First-principles data

| compound | space group | case | functional | remark | result |
|---|---|---|---|---|---|
| reaction Al(CH3CH(CH2)CH3)2* + ZrCp2Cl2* → Al(CH3CH(CH2)CH3)2Cl* + ZrCp2Cl* on Al-terminated D023-ZrAl3(110) | - | - | harmonic transition-state theory on rev-vdW-DF2 | this method missed its lab check on barriers | log10 of the forward rate constant in s⁻¹ (200 °C, per site at unit coverages) 4.7; log10 of the forward rate constant in s⁻¹ (300 °C, per site at unit coverages) 5.8; log10 of the forward rate constant in s⁻¹ (400 °C, per site at unit coverages) 6.5; log10 of the backward rate constant in s⁻¹ (300 °C, per site at unit coverages) 2.8 |
| polar orthorhombic (Pca21) HfO2 with Al on 6.25% of the cation sites and Nb on 6.25% of the cation sites | - | (001) film at -2% biaxial strain, one quasi-random Hf28Al2Nb2O64 cell, uniform polarization reversal with oxygen crossing the cation planes, through Pbcm | GGA-PBEsol | not checked against measurements | switching barrier 136.6 meV per formula unit; energy of the reversed state relative to the start, with the dopants left in place 1.8 meV per formula unit; spontaneous polarization (half the charge switched along c) 70.7 μC/cm² |
| silicon dangling bond back-bonded to three carbon atoms near the interface of SiO2 with the (1-100) face of 4H-SiC | - | 0.2 Å into the 4H-SiC from interface 1, total charge 0, reaction: Si• + H2O → Si-OH + H | r2SCAN+rVV10 | one path at one site in one model; the products have a lower arrangement; not checked against measurements | energy of the final state relative to the neutral dangling bond alone and H2O in the gas -0.18 eV |
| As dangling bond (backed by one As, one Ga and one In) with added Cl near the interface of Al2O3 on As-terminated In0.5Ga0.5As(001) | - | 1.3 Å into the In0.5Ga0.5As from interface 2, the lower As-terminated (001) face of In0.5Ga0.5As against Al2O3 | HSE06 hybrid DFT | one site in one model; the passivant doesn't stay bonded at the defect; the defect moves or rebonds away from this site | net spin moment (charge state -1) 1 μB; length of the Cl atom's shortest bond, to Al (charge state -1) 2.323 Å; intrinsic atomic orbital (IAO) charge of the Cl atom (charge state -1) -0.30 e; largest Hirshfeld spin of one atom, on As (charge state -1) 0.63 μB |
| cassiterite (tin dioxide) | - | In replacing Sn, net spin 1 μB at charge 0 and 0 μB at charge -1 | HSE06 hybrid DFT | from an extrapolated curve; such values missed their lab check | relaxation energy (charge 0, from the geometry of charge -1) 1.05 eV; Huang Rhys factor (charge 0, from the geometry of charge -1) 34 |
| bare Ge(100) in the p(2×2) buckled-dimer reconstruction | - | surface Ge atom (bonded to 2 Ge, and to O of the adsorbate; 0.8 Å below the adsorbate-free surface's top heavy atom) beside adsorbed atomic O, coverage 0.78 per nm² | r2SCAN on r2SCAN+rVV10 geometries | a bond of the surface opens | Bader charge of Ge (ground state) 0.74 e |
| α-cristobalite SiO2(101) terminated by 4.9 non-geminal single silanol groups per nm² | - | reaction O-VOCl2* + H2O → O-VCl2(OH)2* (addition across a double bond; following O-H* + VOCl3 → O-VOCl2* + HCl; the grafted V is bonded to one O of the surface), 1.63 nm² cell | r2SCAN+rVV10 | not checked against measurements | activation barrier (from the adsorbed state) 1.06 eV; transition-state energy (relative to the separated reactants) 0.32 eV; reverse barrier 0.03 eV |
| VN | P-6m2 | Mn on N's site | r2SCAN meta-GGA | - | Bader charge of Mn -0.35 e; magnetic moment of Mn 0 μB; relaxation volume 9.4 Å³; shortest Mn-N distance 2.02 Å; shortest Mn-V distance 2.09 Å |
| Ca atom dissolved interstitially in amorphous Zr2Al2O7 | - | charge +2, Fermi level at mid-gap, mean over cells' lowest sites | r2SCAN meta-GGA | not checked against measurements; a learned potential made the glass | solution energy (against bulk Ca) -3.92 eV; solution energy (against a free Ca atom) -6.02 eV |
| AlN (aluminum nitride) | P63mc | (10-10) cleavage with Fe replacing Al atoms at the fracture plane, wurtzite structure, 1.62 Fe per nm² or 1 per 4 primitive cells of the plane, neutral cell, cut between atomic planes 1.79 Å apart, with Al and N outermost on both sides, with Fe on the relaxed surface after cleaving | r2SCAN meta-GGA | - | Bader charge of Fe 1.40 e; shortest Fe-N distance 1.814 Å; height of Fe above the outermost host atom 0.03 Å; magnetic moment of Fe 3.76 μB |
| VN/Al0.86B0.14N/VN stack in short circuit ((0001)-oriented wurtzite film, N-terminated (111) electrodes) | - | 8 cation planes thick, ordered alloy with zigzag chains of the rarer cation, rock-salt VN strained to fit the film, single domain | r2SCAN+rVV10 | this method missed its lab check; an electrode reconstructed; an interface reacted; sensitive to spin; includes any change in the interface's bonding | change in the electron barrier on polarization switching (pointing away from the electrode minus toward it) 0.17 eV; effective screening length 0.006 Å |
| La substituting for W in amorphous Ni55W45 | - | mean over sites | r2SCAN meta-GGA | a learned potential made the glass | Bader charge of La 1.03 e; Bader volume of La 18.0 Å³; magnetic moment of La 0 μB; distance from La to its nearest atom 2.63 Å |
| gas-phase loss of neutral pyridine from Pt(CO)2(py) on electron-impact ionization, giving Pt(CO)2⁺ and 2 outgoing electrons | - | py: pyridine | PBE0-D3(BJ)//ωB97X-D3(BJ) | not checked against measurements | thermochemical threshold energy at 0 K 9.66 eV |
| monoclinic ZrO2 | P21/c | Pb on Zr's site, charge -1, spin 1/2, about C1 symmetry, nucleus: O with 2 Zr at 2.00 to 2.10 Å and 1 Pb at 2.19 Å, 2.19 Å from the atom with the most spin | r2SCAN on HSE06 geometries | this charge is never the stable one | quadrupole coupling eQVzz/h of ¹⁷O -2.67 MHz; net spin on the atom (in its Voronoi cell) 0.092 electrons |
| the aqueous cleavage of the Si-N bond of Si(NH2)2(OH)-NH2 (a cluster model of silicon nitride) by OH⁻ with N(CH3)4⁺ | - | 3 further explicit waters, etchant at 1 mol/L, its parts already together, an alternative to the lowest path found, direct path with no adduct | r2SCAN-D4/SMD//B3LYP-D4 | this method missed its lab check; ωB97M-V's Si-N barriers are far below those from measured etch rates | Gibbs energy barrier at 25 °C (largest rise from the reactants or any minimum reached first) 71.7 kJ/mol |
| bare Si(100), with buckled dimers (p(2×2)) | - | one impact of a neutral 25 eV N atom, incident along the normal, on a line that passes 1.79 Å from Si at the top and 0.84 Å from Si 1.4 Å below the top, slab at 0 K, at the moment of the greatest force on the projectile | r2SCAN molecular dynamics | one trajectory, not a mean | force on the projectile 61.5 eV/Å; distance from the projectile to the nearest Si atom 1.18 Å; depth of the projectile (below the host's highest atom, negative above it) 0.71 Å; kinetic energy of the projectile 15.90 eV |
| amorphous In-Ga-Zn oxide (In:Ga:Zn = 1:4:1) | - | Ga atom (bonded to 4 O; 3.39 Å from the defect) at an O vacancy holding one H (charge -1; as H on metal; the missing O was bonded to 1 In and 2 Ga; nearest metals Ga at 1.8 Å, Ga at 2.0 Å, In at 2.5 Å, Zn at 3.3 Å and Ga at 3.4 Å) | r2SCAN meta-GGA | not checked against measurements; a learned potential made the glass; it may ionize in a larger cell; metals trap two of the electrons, and in HSE06 such forms are almost never as stable as charge +1; without the cell's charged background, about 0.2 eV higher per unit of positive charge; with the core hole its sign may differ | initial-state Ga 1s binding-energy shift (relative to its element's mean in the defect-free film) -0.20 eV; initial-state Ga 1s binding-energy shift (relative to the same atom without the defect) -0.05 eV |
| amorphous ternary oxide containing indium and zinc in a mole ratio of 2 to 1 | - | O atom (bonded to 4 In at 2.05 to 2.30 Å), defect-free, quenched sample 3 | r2SCAN meta-GGA | such values missed their lab check; a learned potential made the glass | quadrupole coupling C_Q of ¹⁷O -3.89 MHz; field-gradient asymmetry η 0.74 |
| bare m-HfO2(-111) surface | - | I atom (bonded to Hf, and to Hf of the surface; I-Hf 2.95 Å, I-surface Hf 3.03 Å) of intact adsorbed HfI4, coverage 0.76 per nm² | HSE06 ΔSCF on r2SCAN+rVV10 geometries | not checked against measurements | core-level I 3d5/2 binding-energy shift (relative to I bonded to Hf in gaseous HfI4) -1.76 eV |
| gaseous TeCl(NEt2) | - | name: chloro(diethylamido)tellurium | CCSD(T)//ωB97X-D3(BJ) | not checked against measurements | vertical ionization energy 8.13 eV; vertical electron affinity 0.17 eV; adiabatic electron affinity 1.46 eV; anion vertical detachment energy 2.75 eV |
| Ag diffusion along the Σ3 (112)[1-10] symmetric tilt grain boundary in bcc Mo | - | - | RPBE | the same calculation in r2SCAN missed its lab check | energy of the substitutional Ag above the most stable state of Ag there 0.00 eV; energy of the pair of substitutional Ag and a vacancy on Mo sites above the most stable state of Ag there 2.06 eV |
| amorphous InGaZnO_x (In/Ga/Zn molar ratio 2/1/3) | - | O atom (neighbours Zn at 1.94 Å (which has 4 O), Zn at 1.97 Å (4 O), In at 2.08 Å (5 O), Zn at 2.47 Å (5 O); 3.86 Å from the defect) at an O vacancy (charge +2; the missing O was bonded to 1 In and 3 Zn; nearest metals Zn at 1.9 Å, Zn at 2.1 Å, In at 2.5 Å, Zn at 2.6 Å and Zn at 3.1 Å) | r2SCAN meta-GGA | not checked against measurements; a learned potential made the glass; without the cell's charged background, about 0.2 eV higher per unit of positive charge; with the core hole its sign may differ | initial-state O 1s binding-energy shift (relative to its element's mean in the defect-free film) -0.47 eV; initial-state O 1s binding-energy shift (relative to the same atom without the defect) -0.64 eV |
| transition state in the aqueous cleavage of the Si-O bond of Si(CH3)3-OH (a cluster model of a low-k organosilicate) by water | - | 3 further explicit waters, in pure water, direct path with no adduct; at this point: Si-O forms, Si-O breaks and 4 H transfers | ωB97M-V/SMD//B3LYP-D4 | - | Si-O Wiberg bond order (bond to the leaving group) 0.38; intrinsic atomic orbital charge on the central Si 1.50 e; intrinsic atomic orbital charge on the leaving O -0.72 e; Si-O Wiberg bond order (forming bond) 0.29 |
| TiSi2(001) (Strukturbericht C54, clean surface) | - | F atom (bonded to C, and to Ti of the surface; one of 2 alike) of intact adsorbed CF2, coverage 0.64 per nm² | r2SCAN+rVV10 | the thin slab distorts; the surface is metastable, as it has a lower form; at best metastable, as a reacted form is lower | bond length F-C 1.46 Å; bond length F-Ti (to the surface) 2.37 Å; height above the adsorbate-free surface's top heavy atom 1.9 Å |
| Ge4SeS3 | P-1 | interstitial F, an ordered alloy | r2SCAN+rVV10 with HSE06 band edges | a lower state may be missing; such peaks were too low in GaN | emission peak if radiative (electron capture at charge 0) 0.42 eV |
| bixbyite indium oxide | - | complex formed by N replacing O and N replacing O, charge +2, spin 1, about C2 symmetry | PBEsol on HSE06 geometries | - | net spin on all the In atoms 0.19 electrons; net spin on all the N atoms 1.54 electrons; net spin on all the O atoms 0.27 electrons |
| NbP | I41md | free-standing 0.67 nm thick (100) film, 4 atomic layers, with 2.6 Cl atoms/nm² adsorbed in an ordered layer on the top face | RPBE on rescaled r2SCAN geometries | this method missed its lab check on elements' work functions | work function (mean of the top and bottom faces) 4.47 eV |
| H_i near the m-ZrO2(001)/a-SiO2 interface | - | 0.7 Å into the amorphous SiO2 from interface 1, bonded to 1 O at charge +1, bonded to 1 Si at charge -1 | HSE06 hybrid DFT | one site in one model; shallow levels aren't counted; its depth differs with its charge | stable charge with the Fermi level at the VBM of monoclinic ZrO2 1 e; stable charge with the Fermi level at the CBM of monoclinic ZrO2 -1 e |
| mixed adlayer of H2S, SH and H on sphalerite-structure ZnS(110), formed by adsorbing one molecule per top-layer Zn and dissociating a third of the molecules | - | band of the S-H stretch of hydrogen-bonded SH2 bonded to Zn (the higher in wavenumber of 2 such; one mode per cell) at the reacting site before the step S-H* + MoO2Cl2 → S-MoO2Cl* + HCl, 1.2 nm² cell | r2SCAN+rVV10 | rough for a hydrogen-bonded group | anharmonic wavenumber (Morse estimate) 2064 cm-1 |
| gaseous CoCp(NMe3) | - | name: (cyclopentadienyl)(trimethylamine)cobalt | ωB97M-V without VV10//ωB97X-D3(BJ) | not checked against measurements | mean static electronic polarizability 18.9 Å³ |
| IrO2 (iridium oxide) | P42/mnm | Li replacing Ir | r2SCAN meta-GGA | - | Bader charge of Li 0.90 e; magnetic moment of Li 0 μB; relaxation volume -3.0 Å³; shortest Li-O distance 2.01 Å |
| gas-phase reaction of Nb(N(CH3)2)5 with N2H4 to form Nb(N(CH3)2)4(NH2NH) and HN(CH3)2 | - | - | ωB97X-D3(BJ) | - | Nb-N distance (reacting bond in the first reactant) 2.03 Å; Nb-N Mayer bond order (reacting bond in the first reactant) 0.93; Hirshfeld charge on the Nb in the first reactant 0.85 e; H-N distance (reacting bond in the second reactant) 1.02 Å; H-N Mayer bond order (reacting bond in the second reactant) 0.99 |